Computed values

r²SCAN with independent particles and optB86b-vdW's gap run on α-As2Te3 (C2/m) finished: high-frequency dielectric constant ε∞ in the independent-particle approximation = 48.06, spread of the absorption onset energy E_onset between polarisations = 0.16 eV
r²SCAN+rVV10 run on ZnNaPS₄ (No. 82) finished: V/N = 23.4 A^3/atom
Boltzmann equation in r²SCAN+rVV10, with Y's mass set to 132 run on YOBr (R-3m), temperature: 300, mass of: Y, mass: 132.0 finished: wave-like tunneling fraction of the lattice thermal conductivity at room temperature from the Boltzmann transport equation in r2SCAN with the mass of one element altered = 1 %, four-phonon scattering fraction for heat-carrying modes at room temperature from the Boltzmann transport equation with r2SCAN and an altered atomic mass for one element = 6 %, Λ50 at room temperature (phonon BTE, r2SCAN, mass of one element changed) = 49.2 nm
r2SCAN run on MgCd2P2 (P-3m1) finished: highest hole effective mass in any crystal direction = 0.98 m_e, VB1–VB2 splitting at the VBM = 0.16 eV, minimum interband spacing to the next-higher band over near-edge electron states = 1.36 eV, minimum energy spacing between the highest and second-highest valence bands near the band edge = 0.00 eV, abs(Ec↑ − Ec↓) = 0.00 eV, magnitude of the exchange splitting of the valence band edge = 0.00 eV
HSE06 run on BePO2N (Cc) finished: calculated minimum vertical gap between the valence and conduction bands = 8.18 eV
rev-vdW-DF2 run on thallium(I) fluoride (TlF) (No. 225) finished: mass density = 8.44 g cm⁻³, E_hull (compound itself excluded from the hull) = 31 meV/atom [experiment: TlF (Pbcm): density 8.23 g/cm³ (277 K)]
r²SCAN+rVV10 run on MgBaSe₂ (No. 36) finished: V/N = 29.4 A^3/atom
r²SCAN with spin-orbit coupling run on KAu3Ge (P4mm) finished: average spin splitting at the Fermi level (r2SCAN) = 142 meV
r2SCAN run on PaBC (No. 63) finished: E_f = -0.72 eV/atom
PBEsol run on MgTh₂Si₂ (No. 127), wavelength: 633, thickness: 10 finished: colour coordinate b* = -2, CIELAB chroma = 3, α_sol (flat surface) = 40 %, daylight transmittance at a film thickness of 10 nm = 17 %, width of the hyperbolic energy window = 0.00 eV, reflectance difference between polarizations at 633 nm = 1 points
r2SCAN run on NH₄GaBr₄ (No. 62) finished: E_f = -0.76 eV/atom
HSE06 run on GeSb2Se4 (R-3m) finished: calculated band gap Eg = 0.41 eV